DFT results

compound & symmetry & system & functional & remark & result \\
\hline
BaCd & Pm-3m & - & r²SCAN, for the best-conducting or the mean polarisation & above a zero of ε1 at 3.35 eV that is too damped to count & energy of the first plasmon for the polarisation of highest conductivity or averaged over polarisations 7.73 eV \\
Na2Sr2Hg & I4/mmm & wavelength: 633, thickness: 10 & PBEsol, for the best-conducting or the mean polarisation & - & energy of the first plasmon for the polarisation of highest conductivity or averaged over polarisations 6.70 eV \\
Cu2ZnGa & Pnma & wavelength: 633, thickness: 10 & r²SCAN, for the best-conducting or the mean polarisation & above a zero of ε1 at 1.83 eV that is too damped to count & energy of the first plasmon for the polarisation of highest conductivity or averaged over polarisations 14.84 eV \\
rock-salt TiN & Fm-3m & - & r²SCAN, for the best-conducting or the mean polarisation & - & energy of the first plasmon for the polarisation of highest conductivity or averaged over polarisations 2.74 eV \\
Pd$_{4}$ZnAl$_{3}$ & R-3m & wavelength: 633, thickness: 10 & PBEsol, for the best-conducting or the mean polarisation & - & energy of the first plasmon for the polarisation of highest conductivity or averaged over polarisations 18.64 eV \\
Ba$_{3}$Mg$_{2}$Au$_{2}$Te$_{2}$ & R-3m & wavelength: 450, thickness: 10 & r²SCAN+rVV10, for the best-conducting or the mean polarisation & - & energy of the first plasmon for the polarisation of highest conductivity or averaged over polarisations 1.82 eV; threshold energy for interband transitions to give ε″ = 1 (most conductive or averaged polarisation) 0.38 eV \\
ZrSb2 & Pnma & - & r²SCAN, for the best-conducting or the mean polarisation & - & energy of the first plasmon for the polarisation of highest conductivity or averaged over polarisations 16.84 eV \\
Pt4Ge & Cmmm & wavelength: 800, thickness: 10 & PBEsol, for the best-conducting or the mean polarisation & above a zero of ε1 at 5.40 eV that is too damped to count & energy of the first plasmon for the polarisation of highest conductivity or averaged over polarisations 23.09 eV \\
cobalt distannide (CoSn$_{2}$) & Fm-3m & - & r²SCAN, for the best-conducting or the mean polarisation & - & energy of the first plasmon for the polarisation of highest conductivity or averaged over polarisations 15.50 eV \\
Pd$_{2}$SnPo & P-6m2 & - & r²SCAN, for the best-conducting or the mean polarisation & - & energy of the first plasmon for the polarisation of highest conductivity or averaged over polarisations 13.75 eV \\
TaWTe2 & P-6 & - & r²SCAN, for the best-conducting or the mean polarisation & - & energy of the first plasmon for the polarisation of highest conductivity or averaged over polarisations 20.01 eV \\
BaIn$_{4}$ & I4/mmm & - & r²SCAN+rVV10, for the best-conducting or the mean polarisation & - & energy of the first plasmon for the polarisation of highest conductivity or averaged over polarisations 10.68 eV \\
CaIrN & P4$_{2}$/mmc & - & r²SCAN+rVV10, for the best-conducting or the mean polarisation & - & energy of the first plasmon for the polarisation of highest conductivity or averaged over polarisations 13.55 eV \\
Pd$_{5}$SbAs & P4/mmm & - & r²SCAN, for the best-conducting or the mean polarisation & - & energy of the first plasmon for the polarisation of highest conductivity or averaged over polarisations 19.27 eV \\
Ba$_{2}$Cd$_{3}$Sb$_{4}$ & C222 & - & r²SCAN, for the best-conducting or the mean polarisation & - & energy of the first plasmon for the polarisation of highest conductivity or averaged over polarisations 9.83 eV \\
Mo$_{5}$Si$_{6}$ & I4/mmm & - & r²SCAN, for the best-conducting or the mean polarisation & above a zero of ε1 at 2.48 eV that is too damped to count & energy of the first plasmon for the polarisation of highest conductivity or averaged over polarisations 22.81 eV \\